First-principles data

| compound | symmetry | case | functional | remark | result | experiment |
|---|---|---|---|---|---|---|
| Ir3Y | R-3m | (10-11) facet | r2SCAN meta-GGA | - | WF 3.40 eV | - |
| GeSb4Se7 | P-3m1 | - | HSE06+D3 | - | atomic volume 24.7 Å³ per atom | - |
| tetradymite-type Bi2Te2Se | - | - | GLLB-SC | - | calculated offset of the lowest direct bandgap above the fundamental bandgap with the GLLB-SC functional 0.00 eV | - |
| chalcopyrite AgAlSe2 | I-42d | - | r2SCAN+rVV10 | - | E_form -0.71 eV per atom | - |
| CoZn2TeO6 | R3 | - | r2SCAN+U | - | crystal density 6.37 g/cm³; energy above the convex hull of competing phases 40 meV per atom | - |
| PtMo5Ta6 | Immm | - | r2SCAN meta-GGA | - | bulk elastic modulus 245 GPa | - |
| In2Te2S | Imm2 | - | HSEsol | - | calculated lowest direct bandgap 1.82 eV; calculated energy gap including spin-orbit interaction 1.63 eV; crystal density 5.30 g/cm³; energy above the convex hull of competing phases 39 meV per atom | - |
| AlFeZr | Amm2 | - | r2SCAN meta-GGA | the magnetic order is undecided | maximum atomic magnetic moment μ_max 2.52 Bohr magnetons; Js 0.12 T; modulus of the electron spin polarization P(EF) 21 %; energy advantage of parallel spin alignment over the best alternative arrangement -13 meV per magnetic atom | - |
| AlCo10B3 | Fm-3m | - | r2SCAN meta-GGA | - | shear modulus 83 GPa; E 222 GPa | - |
| Mn2ErGe2 | I4/mmm | (001) facet | r2SCAN+rVV10 | - | WF 3.36 eV | - |
| Cu4Pd3Mn | Immm | (112) facet | r2SCAN meta-GGA | - | WF 4.54 eV | - |
| Al4Au4Sr3 | I-43m | (211) facet | r2SCAN meta-GGA | - | γ_surf 0.88 J/m2 | - |
| SnMg2GeN4 | Pmn2_1 | (110) facet | r2SCAN meta-GGA | - | γ_surf 1.70 J/m2 | - |
| Fe2Tc3Si3 | P6_3/mcm | - | r2SCAN meta-GGA | - | magnetic moment per atom 0.00 μ_B/atom | - |
| spinel cobalt rhodite | - | neutral oxygen vacancy (V(O)) | r2SCAN with the RPA's correction | - | RPA-corrected oxygen vacancy formation energy 3.51 eV | - |
| RhSb | Pnma | - | r2SCAN, from the Fermi surface | - | average unscreened plasma frequency 3.54 eV | - |
| antifluorite potassium oxide | - | - | derived from r2SCAN, and from the RPA on the lowest face (on RPBE's orbitals, with r2SCAN's relaxation) | - | KIc (Griffith, RPA) 0.14 MPa √m | - |
| Tl2SnO3 | Pnma | - | a fit to the RPA's screening (on r2SCAN's bands) | - | screening wave vector 1.26 Å⁻¹ | - |
| BePd48P15 | Cm | - | r2SCAN meta-GGA | - | E_form -0.51 eV per atom | - |
| InZn16Ag7B8O32 | I-42m | - | r2SCANh | - | calculated Eg 1.29 eV | - |
| Ga2Cu2Se3S | C2 | - | derived from HSE06, and from the study of doping limits (r2SCAN, against HSE06's band edges) | - | energy difference between the n-type and p-type doping limits 1.34 eV | - |
| M'-type lutetium tantalate | - | - | r2SCAN meta-GGA | - | crystal density 9.77 g/cm³; energy above the convex hull of competing phases -64 meV per atom; cohesive energy 7.47 eV per atom | LuTaO4 (phase not stated): density = 9.75 g/cm³ |
| Cu2InGaTe2Se2 | C2 | interstitial Cd | r2SCAN+rVV10, against HSE06's band edges | - | depth of the donor charge transition level from the CBM 0.34 eV; min(ET − EV, EC − ET) for the deepest defect level 0.34 eV | - |
| NaCl-type scandium arsenide | - | - | DFT (PBEsol) | - | average surface energy γ_avg of the Wulff particle 0.793 J/m2; surface area fraction of the dominant form on the equilibrium crystal shape 100 %; degree of flatness of the equilibrium particle shape 1; Wulff shape elongation 1; ECS sphericity 0.81; energy of formation of a 5 nm nanocrystal -1.275 eV per atom | - |